Calculated properties

We ran HSE06 on Sc4O4Se3 (Amm2) and found that its computed bandgap is 1.34 eV.

When KN3H (P1, #1) is calculated with HSE06, the ε(0) is 5.9.